When Ag on Si's site in 3C-SiC (space group F-43m) (3C polytype, charge -1, spin 1, about C3v symmetry, nucleus: Si with 4 C at 1.84 to 1.90 Å, 1.84 Å from the atom with the most spin, mean of 6 alike) is calculated with DD-PBE0 on HSE06 geometries (remark: the isotropic part lacks core polarization), the ²⁹Si Fermi contact term is 6.94 MHz and the anisotropic ²⁹Si hyperfine constant b (A∥ = a + 2b) is -0.32 MHz. When Bi on Si's site in diamond cubic Si (space group Fd-3m) (charge 0, spin 1/2, about Td symmetry, nucleus: Si with 4 Si at 2.35 to 2.36 Å, 5.78 Å from the atom with the most spin, mean of 12 alike) is calculated with DD-PBE0 on HSE06 geometries (remark: the cell is far too small for this state; the isotropic part lacks core polarization), the ²⁹Si Fermi contact term is -19.3 MHz and the anisotropic ²⁹Si hyperfine constant b (A∥ = a + 2b) is -0.13 MHz. When Rh on the Si site (Rh(Si)) in beta-silicon nitride (charge -1, spin 1, about C1 symmetry, nucleus: Si with 4 N at 1.66 to 1.75 Å, 3.07 Å from the atom with the most spin) is calculated with r2SCAN on HSE06 geometries (remark: the isotropic part lacks core polarization), the ²⁹Si Fermi contact term is -8.46 MHz and the anisotropic ²⁹Si hyperfine constant b (A∥ = a + 2b) is -0.73 MHz. We ran DD-PBE0 on HSE06 geometries on B on Si's site next to Hf on Si's site in alpha-quartz SiO2 (space group P3221) (charge 0, spin 1/2, about C1 symmetry, nucleus: Si with 4 O at 1.60 to 1.61 Å, 4.26 Å from the atom with the most spin) (remark: the isotropic part lacks core polarization) and found that its ²⁹Si Fermi contact term is -1.15 MHz and its anisotropic ²⁹Si hyperfine constant b (A∥ = a + 2b) is -0.21 MHz.